Computed values

Within r²SCAN, the point defect Nb_Ta (site 1 of 2) in orthorhombic Ta3Mo13 in Amm2 (1 out of 6) is found to have a unit cell dimension a of 8.975 Å, a b-axis length of 6.365 Å, a cell length c of 8.973 Å, an average of the 8 shortest interatomic distances from the doping site of 2.761 Å and a change in average atomic volume of 0.014 %.